First-principles data

r²SCAN predicts that SnRuS (P2₁/c, no. 14) has an elastic constant C46 of -5.5 GPa.
r²SCAN+U gives PbZnMnF₆ (P3̄1c, no. 163) a net magnetic moment μ of 0.56 μB per atom.
r²SCAN predicts that NbCoCuAl (F4̄3m, no. 216) has a formation energy from the elements of -0.26 eV per atom.
r²SCAN predicts that In2RhS4 (Imma) has a number of 5s electrons per indium atom in filled states of 1.1, an occupied In 5s band centre relative to E_F of -6.67 eV, a number of 5p electrons per indium atom in filled states of 1.5, a number of 4d electrons per rhodium atom in filled states of 7.9, an occupied Rh 4d band centre relative to E_F of -3.07 eV and a number of 3p electrons per sulfur atom in filled states of 4.5.